Computed values

r2SCAN+rVV10 gives SnMoS4 in Cm, no. 8 (with the lattice vectors of SnMoSe4) (remark: without LO-TO splitting) a top optical phonon of 367 cm⁻¹.
DFT-r2SCAN predicts that L12 FePd3 in Pm-3m, no. 221 (P = 2.5 GPa) has a density of states within about 0.2 eV of the Fermi level of 0.564 states/eV per atom, a mean Fermi velocity of 4.081 10⁵ m/s, a spin polarisation near the Fermi level of -44.61 % and a largest spin moment on one atom of 3.565 μB. When FePd3 (ordered, Pm-3m) at ambient pressure is measured, the ordered moment is 3.1 μB (for Fe).
DFT-r2SCAN gives ZrNbRu2 in Fm-3m, no. 225 (remark: doubtful: two programs disagree under PBEsol) a resistivity at 300 K of 39.7 μΩ cm.
DFT-r2SCAN gives Ag2CdSnTe3Se in Cm, no. 8 (remark: without LO-TO splitting) a top optical phonon of 204 cm⁻¹.
DFT-PBEsol predicts that RuSn2 in I4/mcm has a lowest optical phonon at the zone centre (negative if imaginary) of 78.48 cm⁻¹.
rev-vdW-DF2 predicts that NaIn2GaI4 in P2/m, no. 10 (under uniaxial strain of +1.5% in the [001] direction, other dimensions fixed) has an energy relative to the unstrained cell of 0.741 meV/atom and a uniaxial stress, positive in tension of 0.394 GPa.
PET-MAD-S 1.6 (machine-learned potential) predicts that BaGeAs2O8 in C2/m (-2% biaxial strain in the (001) plane) has a volume of 13.6 Å³ per atom.
MACE-MPA-0+D3(BJ) (machine-learned potential) gives GaAlTeS2 in Cmc21, no. 36 a highest zone-centre vibration of the computed cell of 353.9 cm⁻¹.